Formula, Space group, Theory, Formation energy [eV/atom], experimental value
K2PtAs2, "Cmmm, no. 65", PBE, -0.45, -
VOBrF, "P4mm, no. 99", r²SCAN+U, -2.15, -
HgS, R3m, PBE, -0.05, "HgS (P3121): formation enthalpy = -58.16 kJ/mol (298 K, red form)"
MgSO3·5H2O, P1, r²SCAN+rVV10, -1.32, -